| Compound | Symmetry | Functional | Remark | Calculated band gap [eV] |
|---|---|---|---|---|
| ScTi2Te4 | C2/m | HSE06 | - | 0.54 |
| Sr5Cu2N4 | P4/ncc | HSE06 | - | 0.77 |
| Na4Sr3P4 | Immm | HSE06 | - | 0.83 |
| Cs2Rb2RuO4 | C2/m | HSE06 | - | 1.98 |
| Cs3Nd2ErSe6 | C2/m | HSE06 | 4f levels left out | 2.56 |
| K2BaBiH | No. 123 | HSE06 | - | 1.00 |
| CaAgGa2Al | No. 119 | r2SCAN | - | 0.00 |
| Ca3Pd2In3Ge | No. 189 | r2SCAN | - | 0.00 |